| crystal | symmetry | case | method | volume [Å3/atom] |
|---|---|---|---|---|
| orthorhombic Y₄BSeS₂ | Imma | Imma-ordered, unlike-pair fraction 62% | PET-MAD-S 1.6 (machine-learned potential) | 21.7 |